First-principles data

r²SCAN+D3(BJ) predicts that Ta₂Mo₃S₁₀ (space group Cm) has a mean atomic volume of 18 Å³ per atom.

DSH predicts that NaF₃ (space group R3̄m) has a theoretical widest band gap in the vicinity of the Fermi level of 6.958 eV and a theoretical HOMO-LUMO energy gap ΔEHL of 6.958 eV.

PBEsol predicts that Sb-site Sn (site 4 of 6) in a sheet of Sb₂SSeTe (1 in every 18 substituted) (remark: doubtful) has a work function Φ of 5.3 eV.

r2SCAN gives AuTe₂Cl (space group Cm) an electronic density of states near the Fermi level (within about 0.2 eV) of 0.042 states/eV per atom.

BEEF-vdW predicts that Al-site W (next to 8 Al and 4 Ti) in HfGa2-type TiAl₂ (1 in every 16 substituted) (remark: doubtful: it includes the strain energy of another functional's geometry) has a substitution energy of 1.0 eV.

r2SCAN predicts that the (100) surface of Ba₂HgSbBi (space group Cmc2₁) (7.4 Å thick film) has an average nearest-neighbor distance ⟨dNN⟩ of 3.107 Å, a height difference between the highest and lowest nuclei in the film of 6.624 Å and a separation of the closest pair of atoms of 2.732 Å.

LDA gives Co-site Ni in Ca₃ScCoO₆ (space group R3̄c) (1 in every 4 substituted) a total spin magnetic moment of the cell of 1 μB and a maximum site-projected spin moment of 0.696 μB.

DD-RSH-CAM predicts that the neutral Al vacancy (site 1 of 2) in Al₂TaNbO₈ (space group Cm) (36-atom supercell) (remark: doubtful) has a theoretical widest band gap in the vicinity of the Fermi level of 4.371 eV.

optB88-vdW predicts that a neutral Mg interstitial in Mg4As3 (space group I-43d) (56-atom cell) has an electronic density of states near the Fermi level (within about 0.4 eV) of 0.302 states/eV per atom.

WC predicts that neutral vanadium on the Ru site in V₂MoRu (space group P4/mmm) (32-atom supercell) has an electronic density of states near the Fermi level (within about 0.4 eV) of 0.645 states/eV per atom.

r²SCAN+rVV10 predicts that the neutral Ir vacancy (next to 8 Al, 3 Cu and 3 Ir) in IrNi₂CuAl₄ (space group Pmm2) (32-atom supercell) has an electronic density of states near the Fermi level (within about 0.4 eV) of 0.321 states/eV per atom.

PBEsol predicts that La substituting for Nb in InNbO4 (space group P2/c) (1 in 4) has a total spin magnetic moment of the cell of 2 μB and a maximum site-projected spin moment of 0.344 μB.

SevenNet-l3i5 (machine-learned potential) predicts that Zr₄In₂N (space group I4₁/amd) has a formation enthalpy of -0.8 eV/atom.

vdW-DF gives ZrTiMoO₆ (space group P1) a maximum site-projected spin moment of 1.391 μB.

r2SCAN predicts that In₆Sn₇ (space group R3̄m) (remark: doubtful: it includes the strain energy of another functional's geometry) has a formation enthalpy of 0.2 eV/atom.

HSE06 predicts that neutral H in an interstitial position in MnBi₂Se₄ (space group I4₁/amd) (28-atom supercell, elemental reference states) (remark: doubtful: it includes the strain energy of another functional's geometry) has an E_f of 1.3 eV.

HSE06 gives Y₉Cu₂Pd₂₂Au₃ (space group P1) (middle pair) an electronic density of states near the Fermi level (within about 0.4 eV) of 0.282 states/eV per atom.

HSE06 predicts that the (112̄0) surface of Sc₃Zr (space group P6̄m2) (8.1 Å thick film) has an electronic density of states near the Fermi level (within about 0.2 eV) of 1.058 states/eV per atom.

PET-OMAD-S (machine-learned potential) gives ZrNbSi₂Bi₂ (space group P4mm) a mean atomic volume of 20 Å³ per atom.

HSE06 gives LaTaO₄ (space group P2/c) an a-axis lattice constant of 5.311 Å, a unit cell dimension b of 5.721 Å, a c of 5.467 Å, a mass per unit volume of 7.729 g/cm³, an average nearest-neighbor distance ⟨dNN⟩ of 2.001 Å and an interaxial angle β in the conventional cell of 96.76 °.

optB88-vdW gives N-site C (next to 2 Si and 2 Sn) in Sn₃GeSi₂N₈ (space group R3m) (1 in every 16 substituted) a theoretical widest band gap in the vicinity of the Fermi level of 0.652 eV and a theoretical HOMO-LUMO energy gap ΔEHL of 0.000 eV.

HISS predicts that the (100) surface of BaMgAu₂Zn (space group I4̄m2) (8.7 Å thick film) has a work function Φ of 3.3 eV.

PBEsol predicts that Zr₂O (space group P3̄m1) has an electronic density of states near the Fermi level (within about 0.2 eV) of 0.335 states/eV per atom and a mean magnitude of the group velocity on the Fermi surface of 4.595 10⁵ m/s.

HSE06 gives Te substituting for Ti in baddeleyite-type TiO2 (space group P21/c) (1 in 16) an a-axis lattice constant of 4.838 Å, a unit cell dimension b of 4.885 Å, a c of 5.082 Å, an average bond length at the dopant site (7 nearest neighbors) of 2.178 Å and a change in average atomic volume of 2.866 %.

SOGGA gives ThPt₂ (space group I4/mmm) an electronic density of states near the Fermi level (within about 0.2 eV) of 0.322 states/eV per atom.

HSE06 predicts that the neutral Ge vacancy (site 1 of 2) in LuGe₂TaO₈ (space group I4̄) (24-atom supercell, elemental reference states) has an E_f of 10.4 eV.

r2SCAN gives Pt-site Co in BaSrPt (space group F4̄3m) (1 in every 8 substituted) an a-axis lattice constant of 7.502 Å, an average bond length at the dopant site (8 nearest neighbors) of 3.219 Å and a change in average atomic volume of -1.101 %.

PET-MAD-S 1.6 (machine-learned potential) predicts that Ta2Nb4MoW5 (space group Cm) has a mean atomic volume of 17 Å³ per atom.

r2SCAN predicts that Sn-site Ga in CdSnPSb (space group P1) (1 in every 10 substituted) has an a-axis lattice constant of 6.238 Å, a unit cell dimension b of 6.223 Å, a c of 7.423 Å, an average bond length at the dopant site (4 nearest neighbors) of 2.522 Å and a change in average atomic volume of -1.284 %.

MACE-MPA-0+D3(BJ) (machine-learned potential) gives a neutral K vacancy (site 2 of 2) in K2YScTe4 (space group P2/m) (32-atom cell, from the pure elements) an E_f of 2.3 eV.

r2SCAN predicts that MnFe (space group P3̄m1) (remark: doubtful: it includes the strain energy of another functional's geometry) has a ΔH_mix from the P6/mmm end members Fe and Mn of 135.0 meV atom⁻¹.

r²SCAN-L predicts that Mg-site Ge in hexagonal MgB₂ (1 in every 8 substituted) has an electronic density of states near the Fermi level (within about 0.4 eV) of 0.214 states/eV per atom.